H diffusion along the coincidence interface of Rh(111) with bcc Ta(110), 6:5 interface supercell, azimuthal rotation 19.5°, misfit strain of -0.4% and -2.4% taken up by Ta; DFT-r2SCAN (remark: this method missed its lab check; an idealized interface; metastable, as the host can rebuild around the defect); E(substitutional H) − E(most stable H state there): 1.03 eV
hydroxylated monoclinic HfO2(-111), with 2.3 terminal OH and 2.3 bridging OH per nm², band of the C-C stretch of CH3 bonded to C (2 modes per cell) at the reacting site after the step O-H* + GaEt3 → O-GaEt2* + C2H6, 1.3 nm² cell; r²SCAN+rVV10 (remark: such values missed their lab check in r2SCAN+rVV10; the product may have lower forms); minimum harmonic wavenumber among the band's modes: 1018 1/cm; highest harmonic frequency in the band: 1024 1/cm
amorphous HfOF2, reaction Hf* + PMe3(g) → Hf(PMe3)* at a top Hf atom (originally bonded to 6 F), 1.39 nm² cell; rev-vdW-DF2//r²SCAN+rVV10 (remark: not checked against measurements; one site of one small amorphous model); energy of reaction for ligand uptake: -1.12 eV
In_Se in free-standing monolayer 1T-PtSe2; r²SCAN+rVV10 (remark: such values missed their lab check); (+1/0) donor level above the valence band: 0.33 eV; donor ionization energy (+1/0): 1.24 eV; charge-state transition energy E(+1/0) on the absolute vacuum scale: -5.62 eV; acceptor ionization energy (0/−1): 1.14 eV; (0/−1) acceptor level below the conduction band: 0.43 eV; charge-state transition energy E(0/-1) on the absolute vacuum scale: -4.81 eV
the gas-phase dissociative ionization e⁻ + Ti(NHMe)(NMe2)3 → Ti(NMe2)3⁺ + NHMe + 2 e⁻; ωB97M-V//ωB97X-D3(BJ) (remark: not checked against measurements); 0 K thermochemical threshold energy: 9.21 eV
surface step HCl_ads → Cl_ads + H_ads on NiSi2(111) (Si-terminated) with 15.6 Ni per nm² preadsorbed, cell cross-section 1.15 nm^2; rev-vdW-DF2 (remark: this method missed its lab check on clean surfaces' barriers; it binds differently on the clean surface); coverage-induced shift of the transition-state energy from its clean-surface value, both relative to the gas phase: -0.40 eV
SiH4* → SiH3* + H* on Ru(0001) precovered with 6.9 Cl/nm², cell cross-section 1.02 nm^2; harmonic transition-state theory on rev-vdW-DF2 (remark: this method missed its lab check on clean surfaces' barriers; it may split as it lands); log10 k_f(200 °C) in s⁻¹: 11.2; log10 k_f(300 °C) in s⁻¹: 11.5; log10 k_f(400 °C) in s⁻¹: 11.7
reaction of the SiO2 model cluster Si(OSiH3)2(OH)-OH with two molecules of HF in water that breaks the Si–O bond, associative mechanism, 3 additional explicit waters, preformed etchant complex at 1 mol/L; r²SCAN-D4/SMD//B3LYP-D4 (remark: this method missed its lab check; the change with temperature is unreliable); log10 k (Eyring, per bond, k in s⁻¹, 80 °C, 1 M preassociated etchant): 3.0
Zn-on-Al substitutional defect near the amorphous Al2O3/amorphous In3GaZn2O8 heterointerface, at a depth of 0.3 Å in amorphous Al2O3 from interface 1, 4-fold coordinated by O; DFT-HSE06 (remark: one site in one model; this method missed its lab check); (0/-1) charge transition level above the VBM of amorphous In3GaZn2O8: 1.00 eV; thermodynamic transition level (0/-1), energy below the conduction band minimum of amorphous In3GaZn2O8: 1.26 eV; (0/-1) charge transition level above the VBM of amorphous Al2O3: 0.84 eV; thermodynamic transition level (0/-1), energy below the conduction band minimum of amorphous Al2O3: 4.60 eV
rutile TiO2–SnO2 with (100) superlattice ordering, 7/1 cation-layer stacking, stress-free, P2 symmetry, ideal rutile axes; DFT-PBEsol (remark: not checked against measurements; the rutile cell can't hold a distortion that may lower it; functionals disagree on whether it's polar; undoped rutile TiO2 comes out much too soft); mean Ti polar displacement ⟨u_a⟩: 0.000 Å; avg. Ti polar shift ∥ b: 0.000 Å; average polar displacement of Ti along c: 0.066 Å
c-indium(III) oxide, (Ge_In + Mg_In) complex, charge +1, spin 1/2, on the In site with 6 O at a mean 2.18 Å and the In site with 6 O at a mean 2.19 Å, about C1 symmetry, nucleus: Ge with 6 O at 1.91 to 1.98 Å, part of the defect, 5.12 Å from the atom with the most spin; DFT-HSE06 (remark: a lower, rearranged state exists; the isotropic part lacks core polarization); isotropic hyperfine coupling A_iso of the ⁷³Ge nucleus: 0.21 MHz; anisotropic ⁷³Ge hyperfine coupling constant b (A∥ = a + 2b): -0.02 MHz
polar orthorhombic ZrO2 (space group 29) with cation-site Sr at 6.25% and compensating O vacancies on 3.12% of the O sublattice, (001) film, +2% epitaxial strain, one Zr30Sr2O62 SQS supercell; r²SCAN+rVV10; mean bond distance of Zr to its bonded neighbours: 2.147 Å
ZrSiO4 glass, one Ne atom, at one cell's bottleneck, in a ring of 5 Zr, 4 Si and 9 O atoms, centred 2.06 Å from the nearest atom of the undisturbed glass, closest contact Ne to O 2.34 Å; r²SCAN on r²SCAN+rVV10 geometries (remark: not checked against measurements; a learned potential made the glass); activation energy for permeation, from the gas phase to the top of the easiest path through the glass: 0.90 eV; diffusion barrier (highest point on the lowest-barrier path through the glass, relative to the lowest-energy site): 0.81 eV
low-cristobalite SiO2(101) (single-silanol coverage: 4.9 nm⁻²), band of the C-H stretch of CH bonded to two C and O (2 modes per cell) at the reacting site after the step O-SiMe3* + [AlMe2(OiPr)]2 → O-Al2Me3(OiPr)2* + SiMe4 (earlier: SiMe3(NMe2) binds at O-H and loses NMe2 as HNMe2), supercell cross-section 1.6 nm²; DFT-PBEsol (remark: such values missed their lab check in r2SCAN+rVV10; the product may have lower forms); intensity-weighted harmonic frequency ΣI_iω_i/ΣI_i: 2943 1/cm
clean (2×2) adatom-reconstructed Si(111) surface, with rest atoms, after uptake of 19.5 F atoms/nm², 1.53 nm^2 surface supercell; r²SCAN+rVV10 (remark: a rebuilt layer, which a real surface needn't reach; this method missed its lab check on level shifts); highest occupied state of the slab's upper half relative to the vacuum level: -6.91 eV; E_LUMO − E_vac for the upper half of the slab: -5.19 eV
polar orthorhombic HfO2 (space group 29) with cation-site Y at 6.25% and compensating O vacancies on 1.56% of the O sublattice, on a (001) polar-phase template at +2% epitaxial strain, in its own energetically favored orientation, one Hf30Y2O63 quasirandom configuration; DFT-PBEsol (remark: not checked against measurements); ΔE relative to the polar Pca2_1 film: -14.4 meV per formula unit